First-principles data

When hexagonal YAuO$_{2}$ (P6$_{3}$/mmc) (uniaxially strained by +3% along [11$\bar{2}$0], zero transverse strain) is calculated with DFT (PBEsol) (remark: without LO-TO splitting), the highest-frequency Γ mode without LO–TO splitting is 666 cm-1.